First-principles data

C8H6N2O2 (space group P-1, #2) was studied in r²SCAN+rVV10, where its electron density of states mass equals 4.4 m_e, its effective density of conduction states at 300 K equals 2.3e+20 per cm³, its distance to the next conduction band equals 0.00 eV, its hole mass equals 4.7 m_e, its hole density of states mass equals 5.5 m_e and its effective density of valence states at 300 K equals 3.2e+20 per cm³. samarium calcium oxyborate (space group Cm, #8) was studied in DFT-r2SCAN, where its mean electron mass equals 0.74 m_e. Y5AuGa2 (space group I4/mcm, #140) was studied in DFT-r2SCAN, where its resistivity times mean free path along worst axis equals 44.1 ×10⁻¹⁶ Ω m². Cs2KScSb2 (space group Ibam, #72) was studied in r²SCAN+rVV10, where its electrons per atom (filled shells, Sb 5s) equals 1.7, its band centre from the valence band top (filled shells, Sb 5s) equals -7.88 eV, its electrons per atom (filled shells, Sb 5p) equals 4.5 and its band centre from the valence band top (filled shells, Sb 5p) equals -1.02 eV. PtCu2Zn (space group P4/mmm, #123) was studied in DFT-r2SCAN, where its colour CIELAB (L*) equals 84, its colour CIELAB (a*) equals 1, its colour CIELAB (b*) equals 7 and its colour CIELAB (C*) equals 7. Pd8Cu2In (space group C2/m) was studied in DFT-r2SCAN, where its energy of formation equals -0.22 eV/atom. Within DFT-r2SCAN, Cu6Zn5In (space group Cmmm, #65) is found to have a wavelength (dip in reflectance) of 580 nm and a reflectance (dip in reflectance) of 43 %. Within DFT-r2SCAN, Sc5Mg4Cu (space group P4/mmm, #123) is found to have a nearest neighbours (Sc–Cu) of 2.84 Å and a nearest neighbours (Sc–Mg) of 3.11 Å.